Computed values

Sr₂CrNbO₆ (space group C2/m, No. 12), spins ferromagnetic
functional: DFT (r2SCAN)
remark: doubtful
directionally averaged hole effective mass (harmonic mean): 2.925 m_e

Zn₃Cd₃SSe₅ (space group P3m1, No. 156)
functional: PET-OMat-S (machine-learned potential)
bulk modulus K: 49 GPa

La₂Y₂Ge₂O (space group I4/mmm, No. 139)
functional: hybrid DFT (HSE06)
calculated Eg: 0.00 eV

ScGeIO₆ (space group P312, No. 149)
functional: M05
remark: doubtful: the cell's symmetry or starting geometry may have kept it from a lower structure
calculated minimum direct band gap: 3.902 eV
median of the optical transition energies: 9.929 eV

cubic Laves phase PuPt₂
functional: PBEsol+SOC
mean density of states in a window of roughly ±0.2 eV centred on EF: 2.251 states/eV per atom
largest local magnetic moment (spin contribution): 4.674 Bohr magnetons
highest atom-resolved orbital moment mL in absolute value: 2.566 Bohr magnetons

CsKZnPb (space group Ama2, No. 40)
functional: TASK
average electron effective mass: 0.94 m_e

LaPd₂GeSb (space group P4/nmm, No. 129)
functional: DFT (r2SCAN)
ΔEf: -0.97 eV/atom

Mn₂SbN (space group P6̄m2, No. 187)
functional: DFT (PBEsol)
remark: not the ground state
ΔEf: 0.15 eV/atom

ZrPt2Se4Te2 (space group P3m1)
functional: r²SCAN-L
mean density of states in a window of roughly ±0.2 eV centred on EF: 0.190 states/eV per atom

Ca4Ir4Ga2SiGe (space group I4mm)
functional: DFT (PBEsol)
ΔEf: -0.68 eV/atom

Mg₂MnN₃ (space group P1̄, No. 2)
functional: PET-OMat-S (machine-learned potential)
modulus of rigidity (Hill average): 46.41 GPa
Hill-averaged Young's modulus: 116.6 GPa
Poisson's ratio νH in the Hill approximation: 0.257
polycrystalline P-wave velocity: 6.513 km/s
vt (polycrystal): 3.727 km/s
θD from elastic constants: 537.6 K

Ca₂TiO₄ (space group P4₁22, No. 91)
functional: rigid-ion Morse (force field)
remark: without LO-TO splitting
highest phonon wavenumber at q = 0 (without LO–TO splitting): 772 cm^-1